Computed values

Formula, Case, Functional, Remark, Specific resistance added to the clean boundary's [fΩ m²], Specific resistance [fΩ m²], Mean electron reflection probability [%], Landauer conductance per area [×10¹⁵ S/m²]
Al at the (112̄4)[11̄00] symmetric tilt grain boundary in hcp Ru, "substituting for Ru, 3.1 solute atoms per nm²", PBEsol + Landauer transport, the same calculation in r2SCAN missed its lab check on pure metals' clean boundaries; may not be converged, 0.192, 0.934, 62.1, 0.6647
H at the grain boundary of a Σ3 (110) twist bicrystal of bcc Mo, "interstitial, 4.75 solute atoms per nm²", r2SCAN + Landauer transport, this method missed its lab check on pure metals' clean boundaries; may not be converged, 0.101, 0.860, 49.9, 0.5798